DFT results

VNi3Pd2 in Cmmm; r2SCAN; nearest neighbours (V–Ni): 2.51 Å; nearest neighbours (Ni–Pd): 2.53 Å
Zn7Sb2O12 in C2/c; r2SCAN; nearest neighbours (Zn–O): 1.92 Å; nearest neighbours (Sb–O): 1.96 Å
La6CoRhIn2 in P-1; r2SCAN; nearest neighbours (La–Co): 2.60 Å; nearest neighbours (La–Rh): 2.77 Å; nearest neighbours (La–In): 3.42 Å
Ca2CuSi2 in C2/m; r2SCAN; nearest neighbours (Si–Si): 2.42 Å; nearest neighbours (Cu–Si): 2.48 Å; nearest neighbours (Ca–Si): 2.99 Å
HfFeAl5 in P4/mmm; r2SCAN; nearest neighbours (Fe–Al): 2.42 Å; nearest neighbours (Al–Al): 2.60 Å; nearest neighbours (Hf–Al): 2.89 Å
LaPdPt2Al2 in P-3m1; r2SCAN; nearest neighbours (Pt–Al): 2.53 Å; nearest neighbours (Pd–Al): 2.69 Å; nearest neighbours (La–Pt): 3.18 Å
Cs2NaUBr6 in Fm-3m; r²SCAN+U; nearest neighbours (Na–Br): 2.88 Å; nearest neighbours (U–Br): 2.90 Å; nearest neighbours (Cs–Br): 4.09 Å
Bi2W3O10(TeO3)2 in C2/c; r2SCAN; nearest neighbours (W–O): 1.76 Å; nearest neighbours (Te–O): 1.87 Å; nearest neighbours (Bi–O): 2.20 Å
LiYbPd2Sn4 in Amm2; r2SCAN; nearest neighbours (Pd–Sn): 2.74 Å; nearest neighbours (Li–Pd): 2.84 Å; nearest neighbours (Yb–Pd): 2.98 Å
CuZn3 in P63/mmc; r2SCAN; nearest neighbours (Cu–Zn): 2.61 Å
SrLaMnFeO6 in Pmma; r²SCAN+U; nearest neighbours (Mn–O): 1.89 Å; nearest neighbours (Fe–O): 1.92 Å; nearest neighbours (La–O): 2.46 Å; nearest neighbours (Sr–O): 2.49 Å
La2Pd3Ge in Fmmm; r2SCAN; nearest neighbours (Pd–Ge): 2.47 Å; nearest neighbours (La–Pd): 3.20 Å